polar orthorhombic (Pca21) HfO2 with Mg on 3.12% of the cation sites and W on 3.12% of the cation sites, stress-free, one quasi-random Hf30MgWO64 cell
functional: r2SCAN+rVV10
effective coordination number of Mg: 6.3
mean bond length of Mg: 2.158 Å
effective coordination number of Hf: 6.7
mean bond length of Hf: 2.128 Å
effective coordination number of W: 6.4
mean bond length of W: 1.974 Å

P42/nmc tetragonal Hf0.25Zr0.75O2, Mg on 3.12% of cation sites, compensating O vacancies on 1.56% of O sites, fully relaxed Zr24Hf7MgO63 supercell, one special quasi-random structure
functional: r2SCAN+rVV10
effective coordination number of Mg: 4.9
mean bond length of Mg: 2.090 Å
effective coordination number of Zr: 6.7
mean bond length of Zr: 2.154 Å
effective coordination number of Hf: 6.7
mean bond length of Hf: 2.141 Å